orthorhombic Ba2Ni3Si5 [No. 72]
functional: r2SCAN
free-carrier plasma energy without interband screening: 2.34 eV
smallest principal Drude plasma energy ħω_p: 0.76 eV
lowest plasmon energy: 12.49 eV
percentage of solar radiation absorbed by an opaque slab: 53 %
visible light transmission (VLT) through a 10 nm film: 32 %
hyperbolic bandwidth: 0.32 eV

cubic Rb3Hg4F12 [No. 204]
functional: r2SCAN
imaginary dielectric function ε2 (interband only) at 3 eV: 0.01
imaginary dielectric function ε2 (interband only) at 5 eV: 3.0

tetragonal NbVSn [No. 107]
functional: r2SCAN
R(450 nm): 53 %
R(550 nm): 55 %
R(633 nm): 55 %
R(650 nm): 56 %

tetragonal CaCuTeF [No. 129]
functional: r2SCAN
mh* (ab plane): 0.48 m_0

tetragonal YbRh2Ge2 [No. 139]
functional: r2SCAN
free-carrier plasma energy without interband screening: 3.70 eV
smallest principal Drude plasma energy ħω_p: 3.32 eV
lowest plasmon energy: 14.83 eV
percentage of solar radiation absorbed by an opaque slab: 44 %
visible light transmission (VLT) through a 10 nm film: 31 %
hyperbolic bandwidth: 0.00 eV

monoclinic FeNbTe2 [No. 14]
functional: r2SCAN+rVV10
Fe-3d N(EF) per eV per Fe atom: 0.24
Nb-4d N(EF) per eV per Nb atom: 0.58
Te-5s N(EF) per eV per Te atom: 0.003
Te-5p N(EF) per eV per Te atom: 0.099

triclinic C17H15BrN2O3 [No. 2]
functional: r2SCAN+rVV10
energy above the convex hull: 284 meV per atom
atomisation energy per atom: 5.01 eV per atom
ρ_calc: 1.61 g/cm^3

tetragonal Rb2AcTa2O7 [No. 139]
functional: r2SCAN
unscreened plasma frequency: 2.53 eV
√⟨v_F²⟩: 6.48 ×10⁵ m/s
interconnect figure of merit ρλ: 49.8 ×10⁻¹⁶ Ω m²
minimum plasma frequency: 0.06 eV
ħω_p (max): 3.09 eV
ρλ along the most favorable axis: 33.2 ×10⁻¹⁶ Ω m²